DFT results

Task: estimate the RPBE result for Re at the coincidence boundary between Cu (111) and Ru (0001) (0.72 nm² of interface per solute atom, supercell with 13:12 surface cells, rotation angle 16.1°, in-plane strains in Ru of -2.7% and -2.7%) (remark: not checked against measurements; an idealized interface, with no sites tried inside the Ru).
Answer: impurity segregation energy from substitutional solution in bulk copper, energetically most favourable site (negative if bound) -1.11 eV

Task: estimate the RPBE on r2SCAN+rVV10 geometries result for an MFM capacitor at 0 V (ferroelectric: Pca21 Hf0.5Zr0.5O2 (111), both electrodes: Pt (111)) (6 cation planes thick, ordered alloy, fcc Pt strained to fit the film, abrupt single-domain model, polarization counted from cubic fluorite, with 1/2 O removed and 1/2 N added for each outermost cation at its top interface) (remark: not checked against measurements; an electrode reconstructed).
Answer: difference in electron barrier height averaged over both contacts (upward minus downward polarisation) 0.09 eV

Q: What does harmonic transition-state theory on rev-vdW-DF2 give for the elementary step CH3OH* → CH2OH* + H* on CO-covered Mo(321) with 9.0 preadsorbed CO per nm² (slab area 1.11 × 10⁻¹⁴ cm² per cell) (remark: this method missed its lab check on clean surfaces' barriers; the layer rearranges into a higher form than its reference, and a lower one may exist; the layer has a lower arrangement that the search missed; the search may have missed a lower arrangement of the layer)?
A: The log10 of the reverse reaction rate per site in s⁻¹ at unit coverages and 300 °C is 4.5.

Task: estimate the r2SCAN+rVV10 result for the reaction O-SiH3* + MeNH2 → O-SiH2(NHMe)* + H2 (co-reactant's ligand exchange; following O-H* + SiH3(NiPr2) → O-SiH3* + HNiPr2; the grafted Si is bonded to one O of the surface) on (101) surface of α-cristobalite SiO2 with 4.9 Q³ silanols per nm² (simulation box cross-sectional area: 1.63 nm2) (remark: charges from the smooth valence density).
Answer: QTAIM charge on the reacting O atom at the transition state -1.47 e, QTAIM charge on the reacting Si atom at the transition state 2.86 e and QTAIM charge on the reacting N atom at the transition state -1.50 e